First-principles data

Compound  System  Functional  Remark  Result
V_O defect in amorphous InGaZnO4 generated with a cooling rate of 3 K/ps  structure 5, 168 atoms per cell, EF = EC, μ = ½E(O2)  DFT-HSE06  a learned potential made the glass; not checked against measurements  ΔEf(min) + ΔEm(long-range) for charge state +2 3.75 eV
V_O in a-Ga-Zn-O (Ga:Zn = 2:1)  structure 8, 168 atoms per cell, EF = EC, μ = ½E(O2)  HISS  a learned potential made the glass; not checked against measurements; corrected for the glass's own relaxation  ΔEf(min) + ΔEm(long-range) for charge state +2 6.36 eV
a-Ga2O3 with interstitial H  structure 8, 180 atoms per cell, EF = EC, μ = ½E(H2)  DFT-HSE06  a learned potential made the glass; the activation energy is too high, to judge by measurements  ΔEf(min) + ΔEm(long-range) for charge state +1 1.28 eV
O-site vacancy in amorphous quaternary In–Ga–Zn–O, In:Ga:Zn = 4:2:3  structure 3, 168 atoms per cell, EF = EC, μ = ½E(O2)  HISS  a learned potential made the glass; not checked against measurements; corrected for the glass's own relaxation  ΔEf(min) + ΔEm(long-range) for charge state +2 4.40 eV
O-vacancy defect in amorphous In2O3  structure 4, 180 atoms per cell, EF = EC, μ = ½E(O2)  HSE06 (relaxed in HSE06)  a learned potential made the glass; not checked against measurements  ΔEf(min) + ΔEm(long-range) for charge state +2 2.09 eV
interstitial H in amorphous In-Ga-Zn oxide (In:Ga:Zn = 5:1:3)  168-atom sample no. 5, Fermi level at the conduction band minimum, against ½H2  DFT-r2SCAN  a learned potential made the glass; the activation energy is too high, to judge by measurements  ΔEf(min) + ΔEm(long-range) for charge state +1 -0.12 eV
amorphous indium gallium zinc oxide (In:Ga:Zn = 2:3:1 in atomic ratio) with interstitial hydrogen  structure 5, 174 atoms per cell, EF = EC, μ = ½E(H2)  HSE06 (relaxed in HSE06)  a learned potential made the glass; the activation energy is too high, to judge by measurements  ΔEf(min) + ΔEm(long-range) for charge state +1 0.50 eV
V_O in a-In-Ga-O (In:Ga = 3:1)  structure 5, 180 atoms per cell, EF = EC, μ = ½E(O2)  DFT-HSE06  a learned potential made the glass; not checked against measurements; corrected for the glass's own relaxation  ΔEf(min) + ΔEm(long-range) for charge state +2 2.52 eV
interstitial H in amorphous In-Ga-Zn oxide (In:Ga:Zn = 3:2:1)  174-atom sample no. 7, Fermi level at the conduction band minimum, against ½H2  HISS  a learned potential made the glass; the activation energy is too high, to judge by measurements  ΔEf(min) + ΔEm(long-range) for charge state +1 0.54 eV
interstitial H in amorphous In-Ga-Zn oxide (In:Ga:Zn = 3:1:2)  168-atom sample no. 2, Fermi level at the conduction band minimum, against ½H2  DD-PBE0  a learned potential made the glass; the activation energy is too high, to judge by measurements; the highest saddle's energy is only estimated  ΔEf(min) + ΔEm(long-range) for charge state +1 0.36 eV
amorphous indium gallium zinc oxide (In:Ga:Zn = 1:3:6 in atomic ratio) with interstitial hydrogen  structure 3, 154 atoms per cell, EF = EC, μ = ½E(H2)  HSE06 (relaxed in HSE06)  a learned potential made the glass; the activation energy is too high, to judge by measurements  ΔEf(min) + ΔEm(long-range) for charge state +1 0.59 eV
interstitial H in amorphous In-Ga-Zn oxide (In:Ga:Zn = 4:1:1)  174-atom sample no. 7, Fermi level at the conduction band minimum, against ½H2  DFT-r2SCAN  a learned potential made the glass; the activation energy is too high, to judge by measurements; corrected for the glass's own relaxation  ΔEf(min) + ΔEm(long-range) for charge state +1 -0.27 eV